- nitrogen interstitial at the Σ75 asymmetric grain boundary (3 -4 0)/(2 -11 10) in face-centered cubic copper, misorientation angle 52.2°, site ranked 1 of 90 by stability with a machine-learned interatomic potential (1 = most stable), 1.04 solute atoms/nm²: PBEsol + Landauer transport (remark: the same calculation in r2SCAN missed its lab check on pure metals' clean boundaries) additional specific resistance due to the solute 0.104 fΩ m², RA 0.299 fΩ m², mean electron reflection probability 25.9 %, areal Landauer conductance 0.8662 ×10¹⁵ S/m²
- oxygen interstitial at the Σ75 asymmetric grain boundary (3 -4 0)/(2 -11 10) in face-centered cubic rhodium, misorientation angle 52.2°, site ranked 52 of 164 by stability with a machine-learned interatomic potential (1 = most stable), 0.92 solute atoms/nm²: r2SCAN + Landauer transport (remark: this method missed its lab check on pure metals' clean boundaries; the solute changed the boundary's structure) additional specific resistance due to the solute 0.002 fΩ m², RA 0.416 fΩ m², average electron reflection coefficient, incident from the (3 -4 0) grain 49.5 %, average electron reflection coefficient, incident from the (2 -11 10) grain 48.9 %, areal Landauer conductance 1.183 ×10¹⁵ S/m²
- C at the Σ3 (112)[1-10] symmetric tilt grain boundary (coherent twin) in bcc Mo, interstitial, 8.22 solute atoms per nm²: r2SCAN + Landauer transport (remark: this method missed its lab check on pure metals' clean boundaries; may not be converged) additional specific resistance due to the solute 0.437 fΩ m², RA 1.09 fΩ m², mean electron reflection probability 56.6 %, areal Landauer conductance 0.5195 ×10¹⁵ S/m²
- fluorite CoSi2 Σ11 (113)[1-10] symmetric tilt boundary with Ru replacing Co, number of solute atoms per unit GB area = 2.13 nm⁻²: PBEsol + Landauer transport (remark: the same calculation in r2SCAN missed its lab check on pure metals' clean boundaries; may not be converged) additional specific resistance due to the solute -0.31 fΩ m², RA 1.56 fΩ m², mean electron reflection probability 55.9 %, areal Landauer conductance 0.3573 ×10¹⁵ S/m²
- Cl substituting for Ni at the Σ3 (111)[1-10] symmetric tilt grain boundary in CsCl-type NiAl, 1.76 solute atoms per nm²: PBEsol + Landauer transport (remark: the same calculation in r2SCAN missed its lab check on pure metals' clean boundaries; may not be converged) additional specific resistance due to the solute 0.39 fΩ m², RA 1.07 fΩ m², mean electron reflection probability 53.6 %, areal Landauer conductance 0.5018 ×10¹⁵ S/m²
- fcc Ir Σ3(111)[1-10] symmetric tilt GB (coherent twin) with Ti solute, sitting substitutionally on Ir positions, solute excess counted as 5.21 solute atoms per nm²: LAK + Landauer transport (remark: the same calculation in r2SCAN missed its lab check on pure metals' clean boundaries; may not be converged) additional specific resistance due to the solute 0.281 fΩ m², RA 0.381 fΩ m², mean electron reflection probability 41.4 %, areal Landauer conductance 1.087 ×10¹⁵ S/m²
- interstitial N at the Σ3 (112)[1-10] symmetric tilt grain boundary in CsCl-type RuAl, number of solute atoms per unit GB area = 2.29 nm⁻²: PBEsol + Landauer transport (remark: the same calculation in r2SCAN missed its lab check on pure metals' clean boundaries) additional specific resistance due to the solute 0.281 fΩ m², RA 0.902 fΩ m², mean electron reflection probability 55.2 %, areal Landauer conductance 0.6119 ×10¹⁵ S/m²
- N solute at the (11-24)[1-100] STGB in hcp Ru, interstitial, 3.1 solute atoms/nm²: LAK + Landauer transport (remark: the same calculation in r2SCAN missed its lab check on pure metals' clean boundaries; may not be converged) additional specific resistance due to the solute -0.137 fΩ m², RA 0.611 fΩ m², mean electron reflection probability 51.9 %, areal Landauer conductance 0.8494 ×10¹⁵ S/m²
- Si_Sc substitution at the Σ5 (310)[001] STGB in Cu3Au-type Al3Sc, number of solute atoms per unit GB area = 1.89 nm⁻²: r2SCAN + Landauer transport (remark: this method missed its lab check on pure metals' clean boundaries; the solute changed the boundary's structure; may not be converged) additional specific resistance due to the solute 0.070 fΩ m², RA 1.86 fΩ m², mean electron reflection probability 51.8 %, areal Landauer conductance 0.2784 ×10¹⁵ S/m²